Computed values

[DFT-PBEsol] Li2AlBS4 (space group I-4), Be substituting for B, 1 in 8 (remark: doubtful: the moment doesn't fit the electron count, so bands are partly filled on this k-mesh): total magnetization of the cell = 0.717 μ_B, largest local magnetic moment (spin contribution) = 0.044 μ_B
[N12] scheelite zirconium germanate, Ni-for-Ge substitution (NiGe), on 1 of 4 sublattice sites: total magnetization of the cell = 2 μ_B, largest local magnetic moment (spin contribution) = 1.077 μ_B